We ran HISS on an O vacancy near the Al2O3/4H-SiC(0001) interface (5.4 Å deep in a-Al2O3 on Si-face 4H-SiC (0001), interface 1, 3 Al neighbours) (remark: one site in one model; shallow levels aren't counted; includes a wider rearrangement of the stack; a lower structure may be missing) and found that its most stable defect charge state at the valence-band edge of 4H-SiC is 2 e and its stable charge state for EF at the 4H-SiC conduction band minimum is 0.00 e.

When an O-site vacancy near the SiO2 (nitrided)/SiC (4H, polar faces) interface (depth 3.0 Å in a-SiO2 from interface 1, Si-face 4H-SiC(0001)/nitrided SiO2, site bound to 2 Si) is calculated with TASK (remark: one site in one model; shallow levels aren't counted; a lower state of another sort isn't counted), the most stable defect charge state at the valence-band edge of 4H-SiC is 2 e and the stable charge state for EF at the 4H-SiC conduction band minimum is 0.00 e.